At the optB88-vdW//r2SCAN+rVV10 level, the reaction O-[C3H9Si]* + Ru(EtCp)2 → O-Ru(EtCp)* + [C3H9Si]EtCp (Ru(EtCp)2 = bis(ethylcyclopentadienyl)ruthenium) at a full inhibitor layer of (dimethylamino)trimethylsilane (bound by SiMe3(NMe2) + H* → SiC3H9* + C2H7N; 2.5 per nm²), less one molecule per cell, on amorphous Si$_{2}$N$_{2}$O surface terminated with 1.7 NH$_{2}$, 3.4 OH and 3.4 NH groups per nm² (1.18 nm² cell) (remark: not checked against measurements; its edge-sharing tetrahedra may be unusually reactive; one patch of a glass that a learned potential made; the slab has a lower form) shows an E(adsorbed products) − E(separated reactants) of 2.64 eV and an overall reaction energy, separated reactants to separated products of 3.29 eV. At the r2SCAN+rVV10 level, the reaction O-H* + MoO2(acac)2 → O-MoO(OH)(acac)2* (MoO2(acac)2 = bis(acetylacetonato)dioxomolybdenum) on hydroxylated monoclinic ZrO2(-111), with 4.5 bridging OH per nm² (1.33 nm² cell) (remark: not checked against measurements; other bonds change too) shows an annealed-surface reaction energy, separated reactants to adsorbed products of -2.03 eV. At the optB88-vdW//r2SCAN+rVV10 level, the reaction MoO2Cl2 → MoOCl2* + O* at a full inhibitor layer of butylphosphonic acid (bound by BuPO3H2 → PC4H10O3* + ½ H2; 5.4 per nm²), less one molecule per cell, on bare Co(0001) slab (1.47 nm² cell) (remark: not checked against measurements; the inhibitors move aside, over an unknown barrier) shows an E(adsorbed products) − E(separated reactants) of -0.78 eV. At the r2SCAN+rVV10 level, the reaction OH* + OctPO3H2 → C8H18O3P* + H2O (with further changes of bonds; OctPO3H2 = octylphosphonic acid) on amorphous HfO$_{2}$ with 6.7 OH/nm² (2.39 nm² cell) (remark: not checked against measurements; one patch of a glass that a learned potential made; other bonds change too) shows an overall reaction energy, separated reactants to separated products of -2.58 eV. According to r2SCAN+rVV10, the reaction [C5H4N]* + MoO2Cl2 → Cl* + [C5H4N]MoO2Cl* at a full inhibitor layer of pyridine (bound by pyridine → C5H4N* + ½ H2; 4.2 per nm²) on bare Pt(111) slab (1.67 nm² cell) (remark: not checked against measurements) has an E(adsorbed products) − E(separated reactants) of 0.33 eV. According to rev-vdW-DF2//r2SCAN+rVV10, the reaction [C4H9S]* + HfCp2Me2 → Me* + [C4H9S]Hf(C5H5)2Me (HfCp2Me2 = bis(cyclopentadienyl)dimethylhafnium) at a full inhibitor layer of butanethiol (bound by BuSH → C4H9S* + ½ H2; 5.7 per nm²), less one molecule per cell, on bare Ru(0001) slab (1.57 nm² cell) (remark: not checked against measurements) has an E(adsorbed products) − E(separated reactants) of 2.62 eV. At the rev-vdW-DF2//r2SCAN+rVV10 level, the reaction C3H4F3S* → C3H4F3* + S* at a full inhibitor layer of CF3C2H4SH (bound by CF3C2H4SH → C3H4SF3* + ½ H2; 6.1 per nm²) on bare Cu(111) slab (1.48 nm² cell) (remark: r2SCAN+rVV10 missed its lab check on layers' densities and losses; the products may lie far above their lowest places) shows a reaction energy ΔE, products in the adsorbed state of 1.24 eV. At the optB88-vdW//r2SCAN+rVV10 level, the reaction Mo(C6H6)* + H2 → MoH(C6H6·H)* on a-TiO$_{2}$ (4.1 OH nm⁻²) with adsorbed Mo(C$_{6}$H$_{6}$) formed from Mo(C$_{6}$H$_{6}$)$_{2}$ by release of C$_{6}$H$_{6}$ (1.46 nm² cell) (remark: not checked against measurements; one patch of a glass that a learned potential made; the precursor's own reaction is doubtful; the product is barely a minimum; the reference surface relaxed to a lower form) shows an E(adsorbed products) − E(separated reactants) of 0.32 eV. At the rev-vdW-DF2//r2SCAN+rVV10 level, the reaction O-H* + MoO2Cl2 → O-MoO2Cl* + HCl at a full inhibitor layer of trimethoxy(phenyl)silane (bound by SiPh(OMe)3 + H* → SiC8H11O2* + CH4O; 1.8 per nm²), less one molecule per cell, on amorphous Al$_{2}$O$_{3}$ with 7.2 OH/nm² (1.11 nm² cell) (remark: not checked against measurements; one patch of a glass that a learned potential made; the slab has a lower form) shows an E(adsorbed products) − E(separated reactants) of -0.92 eV and an overall reaction energy, separated reactants to separated products of -0.63 eV. At the HSE06-D3(BJ)//r2SCAN+rVV10 level, the reaction O-[C3H9Si]* + Al(iBu)3 → O-Al(iBu)2* + [C3H9Si]iBu (Al(iBu)3 = triisobutylaluminium) at a full inhibitor layer of (dimethylamino)trimethylsilane (bound by SiMe3(NMe2) + H* → SiC3H9* + C2H7N; 2.8 per nm²), less one molecule per cell, on amorphous SiO$_{2}$ with 4.1 OH/nm² (1.45 nm² cell) (remark: not checked against measurements; includes a rearrangement of the surface; one patch of a glass that a learned potential made; the slab has a lower form) shows an E(adsorbed products) − E(separated reactants) of -0.97 eV and an overall reaction energy, separated reactants to separated products of -1.08 eV. According to optB88-vdW//r2SCAN+rVV10, the reaction MoCl5 → MoCl5* (in which the surface's O-H bond parts) on GaN(0001) slab in which three of every four top gallium atoms carry OH and the fourth carries H$_{2}$O (1.05 nm² cell) (remark: not checked against measurements; the polar slab has an unscreened field; the slab has a lower form) has an E(adsorbed products) − E(separated reactants) of -1.35 eV. At the rev-vdW-DF2//r2SCAN+rVV10 level, the reaction N-[C6H12BO2]* + HfCl4 → N-HfCl3* + [C6H12BO2]Cl at a full inhibitor layer of pinacolborane (bound by HBpin + H* → BC6H12O2* + H2; 1.7 per nm²) on amorphous Si3N4 with 4.3 NH2 and 4.3 NH per nm² (1.16 nm² cell) (remark: not checked against measurements; its edge-sharing tetrahedra may be unusually reactive; one patch of a glass that a learned potential made; the slab has a lower form) shows an E(adsorbed products) − E(separated reactants) of -0.91 eV and an overall reaction energy, separated reactants to separated products of -0.02 eV. According to r2SCAN+rVV10, the reaction O-[C4H12NSi]* + Hf(NMe2)4 → O-Hf(NMe2)3* + [C4H12NSi]NMe2 (Hf(NMe2)4 = tetrakis(dimethylamido)hafnium) at a full inhibitor layer of bis(dimethylamino)dimethylsilane (bound by SiMe2(NMe2)2 + H* → SiC4H12N* + C2H7N; 2.8 per nm²), less one molecule per cell, on wurtzite CoO(0001) with 5.7 bridging OH per nm² (a model of cobalt's native oxide) (1.40 nm² cell) (remark: not checked against measurements) has an overall reaction energy, separated reactants to separated products of -0.27 eV. According to optB88-vdW//r2SCAN+rVV10, the reaction RuO4 → RuO3* + O* at a full inhibitor layer of acetic acid (bound by AcOH → C2H3O2* + ½ H2; 5.6 per nm²), less one molecule per cell, on pristine (100) surface of TiN (1.78 nm² cell) (remark: not checked against measurements; its electronic state is in doubt) has an E(adsorbed products) − E(separated reactants) of -4.12 eV. According to optB88-vdW//r2SCAN+rVV10, the reaction Ru(C5H5)* + H2 → RuH* + CpH on AlN(0001), with NH2 on three in four of the top Al atoms and NH3 on the rest, carrying the product of N-H* + RuCp2 → N-Ru(C5H5)* + CpH (1.00 nm² cell) (remark: not checked against measurements; the polar slab has an unscreened field; the reference surface relaxed to a lower form) has an E(adsorbed products) − E(separated reactants) of 0.99 eV. According to optB88-vdW//r2SCAN+rVV10, the reaction HfCl4 → HfCl3* + Cl* at a full inhibitor layer of (dimethylamino)trimethylsilane (bound by SiMe3(NMe2) → SiC5H14N* + H*; 2.7 per nm²) on clean CoSi$_{2}$(111) terminated by a Si-Co-Si trilayer (1.10 nm² cell) (remark: not checked against measurements; a surface atom is drawn up, over an unknown barrier) has an E(adsorbed products) − E(separated reactants) of 0.31 eV. According to r2SCAN+rVV10, the reaction O-H* + RuO4 → O-RuO3(OH)* on OH-terminated hexagonal La$_{2}$O$_{3}$(0001) at a coverage of 10.0 OH nm⁻² (1.20 nm² cell) (remark: not checked against measurements; the slab has a lower form; the surface has many forms, and lower ones may exist) has an annealed-surface reaction energy, separated reactants to adsorbed products of -0.72 eV. According to optB88-vdW//r2SCAN+rVV10, the reaction MoO2Cl2 → MoO2Cl* + Cl* at a full inhibitor layer of tris(dimethylamino)(methyl)silane (bound by SiMe(NMe2)3 → SiC5H15N2* + C2H6N*; 1.3 per nm²), less one molecule per cell, on bare Mo(110) slab (1.54 nm² cell) (remark: not checked against measurements) has an E(adsorbed products) − E(separated reactants) of -4.93 eV. According to RPBE//r2SCAN+rVV10, the reaction C7H18NSi* → CH2* + C6H16NSi* at a full inhibitor layer of (diethylamino)trimethylsilane (bound by SiMe3(NEt2) → SiC7H18N* + ½ H2; 2.0 per nm²) on bare W(110) (1.48 nm² cell) (remark: r2SCAN+rVV10 missed its lab check on layers' densities and losses; the products may lie far above their lowest places) has a reaction energy ΔE, products in the adsorbed state of -0.70 eV. At the r2SCAN+rVV10 level, the reaction Mo(CO)6 → Mo(CO)5* + CO on θ-TaN(0001), with a full layer of NH in the places of the next N (0.89 nm² cell) (remark: not checked against measurements; a product has no bond to the surface, and might desorb; a structure isn't fully relaxed) shows an E(adsorbed products) − E(separated reactants) of 0.47 eV, an overall reaction energy, separated reactants to separated products of 0.69 eV and a desorption energy E$_{des}$ of the gas-phase product of 0.22 eV. At the HSE06-D3(BJ)//r2SCAN+rVV10 level, the reaction RuCp2 → C10H9Ru* + H* (by C-H scission, and then H2O leaves to the gas, taking the surface's OH with it; RuCp2 = bis(cyclopentadienyl)ruthenium) on a-MoO$_{3}$ surface (4.1 OH nm⁻²) representing the native oxide of molybdenum (1.46 nm² cell) (remark: not checked against measurements; a structure isn't fully relaxed; its electronic state is in doubt; one patch of a glass that a learned potential made) shows an overall reaction energy, separated reactants to separated products of 0.04 eV. According to HSE06-D3(BJ)//r2SCAN+rVV10, the reaction Cl* + PH2(tBu) → H* + PH(tBu)Cl (PH2(tBu) = (tert-butyl)phosphine) on Si0.5Ge0.5(100)-(2×1), with one Cl on each dimer atom (1.22 nm² cell) (remark: not checked against measurements; one random arrangement of the alloy) has an E(adsorbed products) − E(separated reactants) of -0.04 eV, an overall reaction energy, separated reactants to separated products of 0.47 eV and a desorption energy E$_{des}$ of the gas-phase product of 0.51 eV. According to rev-vdW-DF2//r2SCAN+rVV10, the reaction Mo(C6H6)* + H2 → MoH(C6H6)* + H* (with that H on an atom that held the fragment) on amorphous WO3 with 4.1 OH per nm² (a model of tungsten's native oxide), carrying the product of Mo(C6H6)2 → Mo(C6H6)* + C6H6 (1.46 nm² cell) (remark: not checked against measurements; one patch of a glass that a learned potential made; the precursor's own reaction is doubtful) has an E(adsorbed products) − E(separated reactants) of 0.24 eV. According to optB88-vdW//r2SCAN+rVV10, the reaction MoCl4* + H2 → MoHCl3* + HCl on disordered RuO2 layer on Ru(0001), with 3.8 OH per nm² (a model of ruthenium's native oxide), carrying the product of MoCl5 → MoCl4* + Cl* (1.57 nm² cell) (remark: not checked against measurements; its electronic state is in doubt; one patch of a glass that a learned potential made; the precursor's own reaction is doubtful) has an E(adsorbed products) − E(separated reactants) of 0.81 eV, an overall reaction energy, separated reactants to separated products of 1.60 eV and a desorption energy E$_{des}$ of the gas-phase product of 0.78 eV. At the HSE06-D3(BJ)//r2SCAN+rVV10 level, the reaction Ru(tmm)(CO)3 → Ru(tmm)(CO)2* + CO (Ru(tmm)(CO)3 = tricarbonyl(trimethylenemethane)ruthenium) on (110)-oriented silicon terminated with one hydrogen per topmost surface atom (1.25 nm² cell) (remark: not checked against measurements) shows an E(adsorbed products) − E(separated reactants) of 0.37 eV, an overall reaction energy, separated reactants to separated products of 0.54 eV and a desorption energy E$_{des}$ of the gas-phase product of 0.17 eV. According to optB88-vdW//r2SCAN+rVV10, the reaction Si-H* + Ru(PhEt)(Et-chd) → Si-Ru(Et-chd)(PhEt·H)* (Ru(PhEt)(Et-chd) = (1-ethyl-1,4-cyclohexadiene)(ethylbenzene)ruthenium) on 4H-SiC(0001), with one H on each top Si atom (0.98 nm² cell) (remark: not checked against measurements; on the hexagonally stacked one of this polytype's two terraces) has an E(adsorbed products) − E(separated reactants) of 1.48 eV. At the r2SCAN+rVV10 level, the reaction Hf(NMe2)4 → Hf(NMe2)3* + NMe2* (with further changes of bonds; Hf(NMe2)4 = tetrakis(dimethylamido)hafnium) on clean NiSi(010) (Pnma setting, b the shortest axis) (1.13 nm² cell) (remark: not checked against measurements; other bonds change too; the slab has a lower form) shows an E(adsorbed products) − E(separated reactants) of -4.05 eV. At the r2SCAN+rVV10 level, the reaction Ru(acac)(CO)2* + H2 → RuH(CO)2* + Hacac on amorphous Ta2O5 with 4.7 OH per nm², carrying the product of O-H* + Ru(acac)2(CO)2 → O-Ru(acac)(CO)2* + Hacac (1.27 nm² cell) (remark: not checked against measurements; one patch of a glass that a learned potential made; the precursor's own reaction is doubtful; the reference surface relaxed to a lower form; the slab has a lower form) shows an E(adsorbed products) − E(separated reactants) of 0.23 eV, an overall reaction energy, separated reactants to separated products of 1.01 eV and a desorption energy E$_{des}$ of the gas-phase product of 0.78 eV.